[HSE06 + Boltzmann transport with a constant relaxation time] Nb2InC MAX phase (P63/mmc), r2SCAN structure (remark: the same calculation in r2SCAN missed its lab check on Hall coefficients for a constant mean free path): low-field Hall coefficient R_0 for H ∥ a at T = 295 K = -4.05 ×10⁻¹⁰ m³/C, ordinary Hall resistivity per unit field ρ_H/B at 295 K for weak B along c (negative for electron-like conduction) = -0.086 ×10⁻¹⁰ m³/C, directional mean of the ordinary Hall coefficient for ω_cτ ≪ 1 at 295 K (R_H < 0 for electrons) = -2.73 ×10⁻¹⁰ m³/C
[r2SCAN + Boltzmann transport with a constant relaxation time] tetragonal LaCuSb2 (P4/nmm, no. 129), r2SCAN structure (remark: this method missed its lab check on Hall coefficients for a constant mean free path; without dispersion, so weakly bound layers or chains may lie too far apart; the mean Hall coefficient's sign depends on the scattering that is assumed; so anisotropic that a polycrystal's value can lie far from the mean): low-field Hall coefficient R_0 for H ∥ a at T = 295 K = -3.96 ×10⁻¹⁰ m³/C, ordinary Hall resistivity per unit field ρ_H/B at 295 K for weak B along c (negative for electron-like conduction) = 1.17 ×10⁻¹⁰ m³/C, directional mean of the ordinary Hall coefficient for ω_cτ ≪ 1 at 295 K (R_H < 0 for electrons) = -2.25 ×10⁻¹⁰ m³/C
[r2SCAN + spin-orbit coupling + Boltzmann transport with a constant mean free path] Ta3AlC2 (P63/mmc), r2SCAN structure (remark: the same calculation in r2SCAN missed its lab check): low-field Hall coefficient R_0 for H ∥ a at T = 295 K = 16.1 ×10⁻¹⁰ m³/C, ordinary Hall resistivity per unit field ρ_H/B at 295 K for weak B along c (negative for electron-like conduction) = -117 ×10⁻¹⁰ m³/C, directional mean of the ordinary Hall coefficient for ω_cτ ≪ 1 at 295 K (R_H < 0 for electrons) = -28.1 ×10⁻¹⁰ m³/C
[PBEsol + Boltzmann transport with a constant mean free path] cubic LuNi4Sn (F-43m, no. 216), r2SCAN structure (remark: the same calculation in r2SCAN missed its lab check): ordinary R_H at 295 K (low-field limit, negative if electron-like) = -0.386 ×10⁻¹⁰ m³/C
[PBEsol + Boltzmann transport with a constant relaxation time] Ta2AlC MAX phase, r2SCAN structure (remark: the same calculation in r2SCAN missed its lab check on Hall coefficients for a constant mean free path; so anisotropic that a polycrystal's value can lie far from the mean): low-field Hall coefficient R_0 for H ∥ a at T = 295 K = -3.99 ×10⁻¹⁰ m³/C, ordinary Hall resistivity per unit field ρ_H/B at 295 K for weak B along c (negative for electron-like conduction) = -0.394 ×10⁻¹⁰ m³/C, directional mean of the ordinary Hall coefficient for ω_cτ ≪ 1 at 295 K (R_H < 0 for electrons) = -2.79 ×10⁻¹⁰ m³/C
[r2SCAN + Boltzmann transport with a constant relaxation time] Ti8C5 (R-3m), r2SCAN structure (remark: this method missed its lab check on Hall coefficients for a constant mean free path): low-field Hall coefficient R_0 for H ∥ a at T = 295 K = 7.33 ×10⁻¹⁰ m³/C, ordinary Hall resistivity per unit field ρ_H/B at 295 K for weak B along c (negative for electron-like conduction) = 1.79 ×10⁻¹⁰ m³/C, directional mean of the ordinary Hall coefficient for ω_cτ ≪ 1 at 295 K (R_H < 0 for electrons) = 5.48 ×10⁻¹⁰ m³/C
[r2SCAN + Boltzmann transport with a constant mean free path] cubic LuCu5 (F-43m, no. 216), r2SCAN structure (remark: this method missed its lab check; the bands' parts of the mean Hall coefficient nearly cancel, so unequal scattering could change even its sign): ordinary R_H at 295 K (low-field limit, negative if electron-like) = 0.729 ×10⁻¹⁰ m³/C
[PBEsol + Boltzmann transport with a constant mean free path] FeSi-type ZrSb, r2SCAN structure (remark: the same calculation in r2SCAN missed its lab check; the mean Hall coefficient's sign depends on the scattering that is assumed): ordinary R_H at 295 K (low-field limit, negative if electron-like) = 0.760 ×10⁻¹⁰ m³/C
[r2SCAN + Boltzmann transport with a constant mean free path] NaCl-type ScBi, r2SCAN structure (remark: this method missed its lab check; without dispersion, so weakly bound layers or chains may lie too far apart; the mean Hall coefficient's sign depends on the scattering that is assumed; the bands' parts of the mean Hall coefficient nearly cancel, so unequal scattering could change even its sign): ordinary R_H at 295 K (low-field limit, negative if electron-like) = -6.40 ×10⁻¹⁰ m³/C
[PBEsol + Boltzmann transport with electron-phonon scattering] orthorhombic WPt2 (Immm, no. 71), axes a < b < c (remark: the same calculation in r2SCAN missed its lab check on Hall coefficients for a constant mean free path; so anisotropic that a polycrystal's value can lie far from the mean): low-field Hall coefficient R_0 for H ∥ a at T = 295 K = 3.82 ×10⁻¹⁰ m³/C, ordinary R_H (B ∥ b, B → 0, 295 K) = 1.97 ×10⁻¹⁰ m³/C, ordinary Hall resistivity per unit field ρ_H/B at 295 K for weak B along c (negative for electron-like conduction) = 3.28 ×10⁻¹⁰ m³/C, directional mean of the ordinary Hall coefficient for ω_cτ ≪ 1 at 295 K (R_H < 0 for electrons) = 3.02 ×10⁻¹⁰ m³/C, phonon-limited Hall mobility at 295 K from direction-averaged transport coefficients = 22 cm² V⁻¹ s⁻¹
[r2SCAN + spin-orbit coupling + Boltzmann transport with a constant mean free path] orthorhombic LuAlSi (Cmcm, no. 63), r2SCAN structure, axes a < c < b (remark: the same calculation in r2SCAN missed its lab check; the mean Hall coefficient's sign depends on the scattering that is assumed; so anisotropic that a polycrystal's value can lie far from the mean): low-field Hall coefficient R_0 for H ∥ a at T = 295 K = -0.114 ×10⁻¹⁰ m³/C, ordinary R_H (B ∥ b, B → 0, 295 K) = -0.667 ×10⁻¹⁰ m³/C, ordinary Hall resistivity per unit field ρ_H/B at 295 K for weak B along c (negative for electron-like conduction) = 5.35 ×10⁻¹⁰ m³/C, directional mean of the ordinary Hall coefficient for ω_cτ ≪ 1 at 295 K (R_H < 0 for electrons) = 1.52 ×10⁻¹⁰ m³/C
[LAK + Boltzmann transport with a constant mean free path] orthorhombic CaPtSn (Pnma, no. 62), r2SCAN structure, axes b < a < c (remark: the same calculation in r2SCAN missed its lab check; the mean Hall coefficient's sign depends on the scattering that is assumed): low-field Hall coefficient R_0 for H ∥ a at T = 295 K = 2.47 ×10⁻¹⁰ m³/C, ordinary R_H (B ∥ b, B → 0, 295 K) = -2.56 ×10⁻¹⁰ m³/C, ordinary Hall resistivity per unit field ρ_H/B at 295 K for weak B along c (negative for electron-like conduction) = -4.15 ×10⁻¹⁰ m³/C, directional mean of the ordinary Hall coefficient for ω_cτ ≪ 1 at 295 K (R_H < 0 for electrons) = -1.41 ×10⁻¹⁰ m³/C
[HSE06 + Boltzmann transport with a constant relaxation time] LaPdCd2 (Cmcm), r2SCAN structure, axes a < c < b (remark: the same calculation in r2SCAN missed its lab check on Hall coefficients for a constant mean free path; a component's sign depends on the scattering that is assumed; so anisotropic that a polycrystal's value can lie far from the mean): low-field Hall coefficient R_0 for H ∥ a at T = 295 K = -0.775 ×10⁻¹⁰ m³/C, ordinary R_H (B ∥ b, B → 0, 295 K) = 3.04 ×10⁻¹⁰ m³/C, ordinary Hall resistivity per unit field ρ_H/B at 295 K for weak B along c (negative for electron-like conduction) = 2.30 ×10⁻¹⁰ m³/C, directional mean of the ordinary Hall coefficient for ω_cτ ≪ 1 at 295 K (R_H < 0 for electrons) = 1.52 ×10⁻¹⁰ m³/C
[r2SCAN + Boltzmann transport with a constant relaxation time] orthorhombic TiCuGe (Pnma, no. 62), r2SCAN structure, axes b < a < c (remark: this method missed its lab check on Hall coefficients for a constant mean free path): low-field Hall coefficient R_0 for H ∥ a at T = 295 K = 0.215 ×10⁻¹⁰ m³/C, ordinary R_H (B ∥ b, B → 0, 295 K) = 5.57 ×10⁻¹⁰ m³/C, ordinary Hall resistivity per unit field ρ_H/B at 295 K for weak B along c (negative for electron-like conduction) = 4.57 ×10⁻¹⁰ m³/C, directional mean of the ordinary Hall coefficient for ω_cτ ≪ 1 at 295 K (R_H < 0 for electrons) = 3.45 ×10⁻¹⁰ m³/C
[HSE06 + Boltzmann transport with a constant relaxation time] tetragonal BaNi2As2 (I4/mmm), r2SCAN structure (remark: the same calculation in r2SCAN missed its lab check on Hall coefficients for a constant mean free path; a component's sign depends on the scattering that is assumed; so anisotropic that a polycrystal's value can lie far from the mean): low-field Hall coefficient R_0 for H ∥ a at T = 295 K = -0.236 ×10⁻¹⁰ m³/C, ordinary Hall resistivity per unit field ρ_H/B at 295 K for weak B along c (negative for electron-like conduction) = -0.620 ×10⁻¹⁰ m³/C, directional mean of the ordinary Hall coefficient for ω_cτ ≪ 1 at 295 K (R_H < 0 for electrons) = -0.364 ×10⁻¹⁰ m³/C
[LAK + Boltzmann transport with a constant mean free path] AgMo6S8 (R-3), r2SCAN structure (remark: the same calculation in r2SCAN missed its lab check): low-field Hall coefficient R_0 for H ∥ a at T = 295 K = -0.352 ×10⁻¹⁰ m³/C, ordinary Hall resistivity per unit field ρ_H/B at 295 K for weak B along c (negative for electron-like conduction) = -0.669 ×10⁻¹⁰ m³/C, directional mean of the ordinary Hall coefficient for ω_cτ ≪ 1 at 295 K (R_H < 0 for electrons) = -0.458 ×10⁻¹⁰ m³/C
[HSE06 + Boltzmann transport with a constant mean free path] BaNi2Si2 (Cmcm), r2SCAN structure, axes b < a < c (remark: the same calculation in r2SCAN missed its lab check; the mean Hall coefficient's sign depends on the scattering that is assumed): low-field Hall coefficient R_0 for H ∥ a at T = 295 K = 1.45 ×10⁻¹⁰ m³/C, ordinary R_H (B ∥ b, B → 0, 295 K) = 5.46 ×10⁻¹⁰ m³/C, ordinary Hall resistivity per unit field ρ_H/B at 295 K for weak B along c (negative for electron-like conduction) = -7.01 ×10⁻¹⁰ m³/C, directional mean of the ordinary Hall coefficient for ω_cτ ≪ 1 at 295 K (R_H < 0 for electrons) = -0.035 ×10⁻¹⁰ m³/C
[r2SCAN + spin-orbit coupling + Boltzmann transport with a constant mean free path] C14 WBe2 (P63/mmc, no. 194), r2SCAN structure (remark: the same calculation in r2SCAN missed its lab check; the mean Hall coefficient's sign depends on the scattering that is assumed): low-field Hall coefficient R_0 for H ∥ a at T = 295 K = 4.43 ×10⁻¹⁰ m³/C, ordinary Hall resistivity per unit field ρ_H/B at 295 K for weak B along c (negative for electron-like conduction) = 2.62 ×10⁻¹⁰ m³/C, directional mean of the ordinary Hall coefficient for ω_cτ ≪ 1 at 295 K (R_H < 0 for electrons) = 3.83 ×10⁻¹⁰ m³/C
[PBEsol + Boltzmann transport with a constant relaxation time] rammelsbergite (NiAs2) (Pnnm), r2SCAN structure, axes c < a < b (remark: the same calculation in r2SCAN missed its lab check on Hall coefficients for a constant mean free path; the mean Hall coefficient's sign depends on the scattering that is assumed): low-field Hall coefficient R_0 for H ∥ a at T = 295 K = 2.45 ×10⁻¹⁰ m³/C, ordinary R_H (B ∥ b, B → 0, 295 K) = 1.43 ×10⁻¹⁰ m³/C, ordinary Hall resistivity per unit field ρ_H/B at 295 K for weak B along c (negative for electron-like conduction) = -1.42 ×10⁻¹⁰ m³/C, directional mean of the ordinary Hall coefficient for ω_cτ ≪ 1 at 295 K (R_H < 0 for electrons) = 0.819 ×10⁻¹⁰ m³/C
[r2SCAN + Boltzmann transport with a constant relaxation time] Heusler YPd2Pb (Fm-3m, no. 225), r2SCAN structure (remark: this method missed its lab check on Hall coefficients for a constant mean free path; the lattice has imaginary phonons at 295 K in one or more functionals): ordinary R_H at 295 K (low-field limit, negative if electron-like) = 2.94 ×10⁻¹⁰ m³/C
[HSE06 + Boltzmann transport with a constant relaxation time] orthorhombic CuBi (Pmma, no. 51), r2SCAN structure, axes b < a < c (remark: the same calculation in r2SCAN missed its lab check on Hall coefficients for a constant mean free path; without dispersion, so weakly bound layers or chains may lie too far apart; so anisotropic that a polycrystal's value can lie far from the mean): low-field Hall coefficient R_0 for H ∥ a at T = 295 K = 2.84 ×10⁻¹⁰ m³/C, ordinary R_H (B ∥ b, B → 0, 295 K) = -7.96 ×10⁻¹⁰ m³/C, ordinary Hall resistivity per unit field ρ_H/B at 295 K for weak B along c (negative for electron-like conduction) = 0.908 ×10⁻¹⁰ m³/C, directional mean of the ordinary Hall coefficient for ω_cτ ≪ 1 at 295 K (R_H < 0 for electrons) = -1.41 ×10⁻¹⁰ m³/C
[r2SCAN + Boltzmann transport with a constant mean free path] TiRuGe (Ima2), r2SCAN structure, axes c < a < b (remark: this method missed its lab check; the bands' parts of the mean Hall coefficient nearly cancel, so unequal scattering could change even its sign; so anisotropic that a polycrystal's value can lie far from the mean): low-field Hall coefficient R_0 for H ∥ a at T = 295 K = -2.67 ×10⁻¹⁰ m³/C, ordinary R_H (B ∥ b, B → 0, 295 K) = 10.6 ×10⁻¹⁰ m³/C, ordinary Hall resistivity per unit field ρ_H/B at 295 K for weak B along c (negative for electron-like conduction) = -12.0 ×10⁻¹⁰ m³/C, directional mean of the ordinary Hall coefficient for ω_cτ ≪ 1 at 295 K (R_H < 0 for electrons) = -1.35 ×10⁻¹⁰ m³/C
[LAK + Boltzmann transport with a constant mean free path] 1T-NiTe2, r2SCAN structure (remark: the same calculation in r2SCAN missed its lab check; without dispersion, so weakly bound layers or chains may lie too far apart; a component's sign depends on the scattering that is assumed): low-field Hall coefficient R_0 for H ∥ a at T = 295 K = -3.39 ×10⁻¹⁰ m³/C, ordinary Hall resistivity per unit field ρ_H/B at 295 K for weak B along c (negative for electron-like conduction) = -3.37 ×10⁻¹⁰ m³/C, directional mean of the ordinary Hall coefficient for ω_cτ ≪ 1 at 295 K (R_H < 0 for electrons) = -3.38 ×10⁻¹⁰ m³/C
[PBEsol + Boltzmann transport with a constant mean free path] hexagonal LaPdSn (P-62m, no. 189), r2SCAN structure (remark: the same calculation in r2SCAN missed its lab check; so anisotropic that a polycrystal's value can lie far from the mean): low-field Hall coefficient R_0 for H ∥ a at T = 295 K = 5.43 ×10⁻¹⁰ m³/C, ordinary Hall resistivity per unit field ρ_H/B at 295 K for weak B along c (negative for electron-like conduction) = -37.1 ×10⁻¹⁰ m³/C, directional mean of the ordinary Hall coefficient for ω_cτ ≪ 1 at 295 K (R_H < 0 for electrons) = -8.75 ×10⁻¹⁰ m³/C